Simulation summary

Task: estimate the LAK result for Ni$_2$SbTe$_2$ (P6$_3$/mmc, No. 194) (cell and coordinates from the r²SCAN meta-GGA) (remark: without dispersion, so weakly bound layers or chains may lie too far apart).
Answer: (ρ₀λ)_a, constant mean free path 16.8 ×10⁻¹⁶ Ω m², (ρ₀λ)_c, constant mean free path 72.7 ×10⁻¹⁶ Ω m² and ρ·λ (constant-MFP model, with ρ taken as 3/Tr σ) 22.6 ×10⁻¹⁶ Ω m²

Task: estimate the LAK result for MgAl2Si2 (P-3m1) (r2SCAN structure).
Answer: (ρ₀λ)_a, constant mean free path 186 ×10⁻¹⁶ Ω m², (ρ₀λ)_c, constant mean free path 96.2 ×10⁻¹⁶ Ω m² and ρ·λ (constant-MFP model, with ρ taken as 3/Tr σ) 142 ×10⁻¹⁶ Ω m²

Q: What does r²SCAN+SOC give for Lu2Au2In (P4/mbm) (r2SCAN structure)?
A: The (ρ₀λ)_a, constant mean free path is 31.2 ×10⁻¹⁶ Ω m², the (ρ₀λ)_c, constant mean free path is 9.00 ×10⁻¹⁶ Ω m² and the ρ·λ (constant-MFP model, with ρ taken as 3/Tr σ) is 17.1 ×10⁻¹⁶ Ω m².

Q: What does r2SCAN give for AlIr$_5$Mg$_2$B$_2$ (P4/mbm, No. 127) (cell and coordinates from the r²SCAN meta-GGA)?
A: The (ρ₀λ)_a, constant mean free path is 21.5 ×10⁻¹⁶ Ω m², the (ρ₀λ)_c, constant mean free path is 9.53 ×10⁻¹⁶ Ω m² and the ρ·λ (constant-MFP model, with ρ taken as 3/Tr σ) is 15.1 ×10⁻¹⁶ Ω m².

Q: What does HSE06 give for TiLaGe$_3$ (P6$_3$/mmc, No. 194) (cell and coordinates from the r²SCAN meta-GGA)?
A: The (ρ₀λ)_a, constant mean free path is 31.5 ×10⁻¹⁶ Ω m², the (ρ₀λ)_c, constant mean free path is 29.8 ×10⁻¹⁶ Ω m² and the ρ·λ (constant-MFP model, with ρ taken as 3/Tr σ) is 30.9 ×10⁻¹⁶ Ω m².

Q: What does PBEsol give for Rh$_2$Ta (Pnma, No. 62) (after r2SCAN structural relaxation, unit cell with b < a < c)?
A: The (ρ₀λ)_a, constant mean free path is 29.8 ×10⁻¹⁶ Ω m², the b-axis ρ₀λ figure of merit in the constant-mean-free-path approximation is 24.8 ×10⁻¹⁶ Ω m², the (ρ₀λ)_c, constant mean free path is 18.2 ×10⁻¹⁶ Ω m² and the ρ·λ (constant-MFP model, with ρ taken as 3/Tr σ) is 23.3 ×10⁻¹⁶ Ω m².

Q: What does HSE06 give for PtSrGe$_3$ (I4mm, No. 107) (cell and coordinates from the r²SCAN meta-GGA)?
A: The (ρ₀λ)_a, constant mean free path is 16.3 ×10⁻¹⁶ Ω m², the (ρ₀λ)_c, constant mean free path is 20.8 ×10⁻¹⁶ Ω m² and the ρ·λ (constant-MFP model, with ρ taken as 3/Tr σ) is 17.6 ×10⁻¹⁶ Ω m².

Task: estimate the PBEsol result for YNiB4 (I4/mmm) (r2SCAN structure).
Answer: (ρ₀λ)_a, constant mean free path 23.2 ×10⁻¹⁶ Ω m², (ρ₀λ)_c, constant mean free path 21.6 ×10⁻¹⁶ Ω m² and ρ·λ (constant-MFP model, with ρ taken as 3/Tr σ) 22.6 ×10⁻¹⁶ Ω m²